DFT results

Q: What does DFT-LDA give for InBN2 (P3m1) (remark: doubtful: the cell is unstable against strain in DFT)?
A: The elastic constant C11 is -444.5 GPa, the elastic constant C12 is 836.6 GPa, the elastic constant C13 is 117.5 GPa, the elastic constant C33 is 613.6 GPa and the elastic constant C44 is 22.84 GPa.

Task: estimate the MACE-MPA-0 (machine-learned potential) result for Li6CdIn5 (P3m1).
Answer: elastic constant C11 67.32 GPa, elastic constant C12 23.00 GPa, elastic constant C13 12.20 GPa, elastic constant C33 74.72 GPa and elastic constant C44 9.83 GPa

Task: estimate the PET-OMat-S (machine-learned potential) result for Pd3Cu3Sn2 (R3m).
Answer: elastic constant C11 179.8 GPa, elastic constant C12 120.2 GPa, elastic constant C13 90.27 GPa, elastic constant C33 196.6 GPa and elastic constant C44 13.68 GPa

Task: estimate the PET-OMat-S (machine-learned potential) result for FeNiHgPb (P4mm).
Answer: elastic constant C11 90.78 GPa, elastic constant C12 67.48 GPa, elastic constant C13 67.31 GPa, elastic constant C33 91.96 GPa and elastic constant C44 -3.57 GPa

Q: What does MACE-MPA-0+D3(BJ) (machine-learned potential) give for CuSbPI (P3m1)?
A: The elastic constant C11 is 44.85 GPa, the elastic constant C12 is 32.64 GPa, the elastic constant C13 is 9.89 GPa, the elastic constant C33 is 39.31 GPa and the elastic constant C44 is 2.46 GPa.

Q: What does DFT-LDA give for ZnAl (Pm-3m) (remark: doubtful: the cell is unstable against strain in DFT)?
A: The elastic constant C11 is 46.65 GPa, the elastic constant C12 is 101.5 GPa and the elastic constant C44 is 34.46 GPa.

Q: What does MACE-MPA-0 (machine-learned potential) give for PbZn5S3Se3 (P3m1)?
A: The elastic constant C11 is 76.14 GPa, the elastic constant C12 is 48.06 GPa, the elastic constant C13 is 29.74 GPa, the elastic constant C33 is 103.2 GPa and the elastic constant C44 is -32.46 GPa.

Task: estimate the PET-OMAD-S (machine-learned potential) result for GaCuS2 (P3m1) (remark: doubtful: the cell is unstable against strain in DFT).
Answer: elastic constant C11 53.86 GPa, elastic constant C12 132.2 GPa, elastic constant C13 64.33 GPa, elastic constant C33 174.3 GPa and elastic constant C44 -8.53 GPa

Q: What does rev-vdW-DF2 give for CdSnO2 (P4mm) (remark: doubtful: the cell is unstable against strain in DFT)?
A: The elastic constant C11 is 40.24 GPa, the elastic constant C12 is 56.49 GPa, the elastic constant C13 is 13.20 GPa, the elastic constant C33 is 26.00 GPa and the elastic constant C44 is -18.62 GPa.

Q: What does PET-OMAD-S (machine-learned potential) give for Os2HgZn4Ga (R-3m)?
A: The elastic constant C11 is 227.7 GPa, the elastic constant C12 is 140.4 GPa, the elastic constant C13 is 106.2 GPa, the elastic constant C33 is 257.5 GPa and the elastic constant C44 is -22.63 GPa.

Q: What does MACE-MPA-0 (machine-learned potential) give for SbGaP2 (P3m1) (remark: doubtful: the cell is unstable against strain in DFT)?
A: The elastic constant C11 is 80.70 GPa, the elastic constant C12 is 27.44 GPa, the elastic constant C13 is -11.58 GPa, the elastic constant C33 is 24.12 GPa and the elastic constant C44 is -24.16 GPa.

Q: What does PET-MAD-S 1.6 (machine-learned potential) give for Sc2TaVO8 (I-4)?
A: The elastic constant C11 is 264.6 GPa, the elastic constant C12 is 189.7 GPa, the elastic constant C13 is 86.76 GPa, the elastic constant C33 is 236.7 GPa and the elastic constant C44 is 20.55 GPa.

Task: estimate the EAM (force field) result for CoCu2Al3 (P4/mmm) (remark: doubtful: it relaxed to a cell whose proportions differ from the given one's by over 8%).
Answer: elastic constant C11 30.80 GPa, elastic constant C12 80.22 GPa, elastic constant C13 80.15 GPa, elastic constant C33 161.2 GPa and elastic constant C44 41.52 GPa

Task: estimate the PET-MAD-S 1.6 (machine-learned potential) result for Li2AgSb (Fm-3m).
Answer: elastic constant C11 38.51 GPa, elastic constant C12 39.69 GPa and elastic constant C44 41.60 GPa

Task: estimate the rigid-ion Morse (force field) result for Sn2SiGeO8 (I-4).
Answer: elastic constant C11 297.7 GPa, elastic constant C12 320.2 GPa, elastic constant C13 83.35 GPa, elastic constant C33 161.4 GPa and elastic constant C44 30.89 GPa

Q: What does MACE-MPA-0 (machine-learned potential) give for CuAl2 (I4/mmm)?
A: The elastic constant C11 is 122.9 GPa, the elastic constant C12 is 87.70 GPa, the elastic constant C13 is 66.48 GPa, the elastic constant C33 is 143.7 GPa and the elastic constant C44 is -2.63 GPa.